Calculations on Lu1 Si2 Zr1 (Amm2, #38) with MS-B86bl yield a near-Fermi-level density of states (DOS, window half-width ≈ 0.2 eV) of 0.406 states/eV per atom and a mean magnitude of the group velocity on the Fermi surface of 4.142 10⁵ m/s. Calculations on Co4 Cu1 Ni1 (P-6, #174) with PBEsol yield a near-Fermi-level density of states (DOS, window half-width ≈ 0.2 eV) of 0.989 states/eV per atom, a spin polarisation near the Fermi level of -68.62 %, a maximum atom-resolved spin moment of 1.654 Bohr magnetons, a magnetocrystalline anisotropy energy (MAE, easy axis positive) of 0.050 meV atom⁻¹, a MCA energy density (+ easy axis, − easy plane) of 0.768 MJ/m³ and an orbital moment m<sub>orb</sub> of the most strongly magnetic element of 0.067 Bohr magnetons.